Simulation summary

Within PW91, manganese telluride (MnTe) (Fm-3m) (spins alternating (111) planes) is found to have a magnetic moment per atom of 0.00 μB per atom.